Calculated properties

Br [I4/mmm, #139]
functional: RPA@r²SCAN
energy difference ΔE with respect to the Cmce phase: 350.0 meV/atom